Computed values

1. BaNiZnAl2 (space group I4mm): r2SCAN meta-GGA density of states within about 0.2 eV of the Fermi level 0.684 states/eV per atom, shear modulus (Hill average) 23.50 GPa, Young's modulus (Hill average) 59.34 GPa, elastic constant C11 86.36 GPa, elastic constant C12 24.64 GPa, elastic constant C13 29.86 GPa
2. TaV2C2 (space group R-3m): HSE06 hybrid DFT density of states within about 0.2 eV of the Fermi level 0.366 states/eV per atom, shear modulus (Hill average) 147.7 GPa, Young's modulus (Hill average) 375.6 GPa, elastic constant C11 533.6 GPa, elastic constant C12 130.2 GPa, elastic constant C13 163.4 GPa
3. β1-Cu3Al, -1% uniaxial deformation along [001]: mBEEF density of states within about 0.2 eV of the Fermi level 0.254 states/eV per atom, mean Fermi velocity 12.32 10⁵ m/s
4. Nb3RuCN3 (space group Pm): r2SCAN meta-GGA density of states within about 0.2 eV of the Fermi level 0.365 states/eV per atom
5. TiHf2NbC4 (space group Pmm2), constrained to the TiTa2NbC4 lattice: DFT (PBEsol) density of states within about 0.2 eV of the Fermi level 0.230 states/eV per atom
6. Zr2CSb (space group P63/mmc): BLYP density of states within about 0.2 eV of the Fermi level 0.581 states/eV per atom
7. ordered Sr0.5Ba0.5Al (space group Amm2): HSE06 hybrid DFT density of states within about 0.2 eV of the Fermi level 0.817 states/eV per atom, mean Fermi velocity 2.856 10⁵ m/s, shear modulus (Hill average) 12.23 GPa, Young's modulus (Hill average) 31.51 GPa, Poisson's ratio (Hill average) 0.288, longitudinal speed of sound in a polycrystal 3.604 km/s
8. InSn2 (space group C2/m): r2SCAN+D3(BJ)-ATM density of states within about 0.2 eV of the Fermi level 0.496 states/eV per atom, mean Fermi velocity 11.46 10⁵ m/s
9. NbSi3C4 (space group R3m): rev-vdW-DF2 density of states within about 0.2 eV of the Fermi level 0.390 states/eV per atom
10. Ga2Al3PBi4 (space group R3m), on the lattice of Ga2Al3PSb4: DFT (PBEsol) density of states within about 0.2 eV of the Fermi level 0.083 states/eV per atom
11. MnFe3Ni2Ge2 (space group Fmmm): HSE06 hybrid DFT density of states within about 0.2 eV of the Fermi level 0.302 states/eV per atom, spin polarisation near the Fermi level -4.89 %, largest spin moment on one atom 3.922 μB
12. NbNi2 (space group Immm): r2SCAN meta-GGA density of states within about 0.2 eV of the Fermi level 0.692 states/eV per atom, mean Fermi velocity 3.762 10⁵ m/s
13. Sc3AlO (space group P63/mmc): r2SCAN meta-GGA density of states within about 0.2 eV of the Fermi level 0.982 states/eV per atom
14. ZrWNb2 (space group Fm-3m), constrained to the ZrWMo2 lattice: MS0 density of states within about 0.2 eV of the Fermi level 1.202 states/eV per atom, mean Fermi velocity 5.404 10⁵ m/s
15. MnGaGe (space group P4/nmm), -0.8% uniaxial deformation along [100]: BEEF-vdW density of states within about 0.2 eV of the Fermi level 0.488 states/eV per atom, spin polarisation near the Fermi level 24.16 %, largest spin moment on one atom 2.309 μB; vs observed: unstrained MnGaGe (Cu2Sb type, P4/nmm): ordered moment 1.66 μB (for Mn, M(I) site)
16. FePtNi (space group I4mm), +2.4% biaxial strain in the (110) plane: DFT-LDA density of states within about 0.2 eV of the Fermi level 0.925 states/eV per atom, mean Fermi velocity 3.610 10⁵ m/s, spin polarisation near the Fermi level -31.74 %, largest spin moment on one atom 2.608 μB, energy relative to the unstrained cell 11.57 meV/atom, mean in-plane stress, positive in tension 6.047 GPa
17. Sc2C (space group P63/mmc): MS-B86bl density of states within about 0.2 eV of the Fermi level 0.609 states/eV per atom, energy relative to the R-3m structure 59.06 meV/atom
18. LiCu3 (space group Pmm2), on the lattice of PdCu3: HISS density of states within about 0.2 eV of the Fermi level 0.244 states/eV per atom
19. YOs2GeAs (space group I4mm): HSE03 density of states within about 0.2 eV of the Fermi level 0.308 states/eV per atom, shear modulus (Hill average) 91.10 GPa, Young's modulus (Hill average) 232.2 GPa, elastic constant C11 312.1 GPa, elastic constant C12 114.9 GPa, elastic constant C13 104.3 GPa
20. W2MoGeC4 (space group P3m1): r2SCAN meta-GGA density of states within about 0.2 eV of the Fermi level 0.490 states/eV per atom
21. Zr6N (space group P-31m): LDA (VWN) density of states within about 0.2 eV of the Fermi level 0.955 states/eV per atom
22. CaMg (space group Pm-3m): r2SCAN meta-GGA density of states within about 0.2 eV of the Fermi level 0.815 states/eV per atom, mean Fermi velocity 6.328 10⁵ m/s, Drude plasma energy (mean over directions) 6.049 eV, resistivity times mean free path, ρλ (mean over directions) 10.63 10⁻¹⁶ Ω m²
23. ordered Ta0.5Nb0.5Co3 (space group Fm-3m), +2% (110) biaxial strain: HSE06 hybrid DFT density of states within about 0.2 eV of the Fermi level 0.375 states/eV per atom, energy relative to the unstrained cell 15.75 meV/atom, mean in-plane stress, positive in tension 10.59 GPa
24. TiNi2Sn (space group Fm-3m): LDA (VWN) density of states within about 0.2 eV of the Fermi level 0.664 states/eV per atom, mean Fermi velocity 3.106 10⁵ m/s